- freestanding Hf0.5Zr0.5O2 membrane with (001) faces and 6 cation layers, derived from the antipolar orthorhombic Pbca polymorph, hkl for a, b, c = 10.0, 5.2, 5.1 Å, Hf and Zr on alternating planes, no adsorbates, 2 La_Hf and 1 V_O in each 53 Å² surface cell, dopants in cation layer 1: LDA on r2SCAN+rVV10 geometries (remark: the same calculation in r2SCAN+rVV10 missed its lab check; the doped film is only metastable with the dopants in the middle) relative energy of La at this site vs. the film center (negative if more stable here) -1.201 eV per La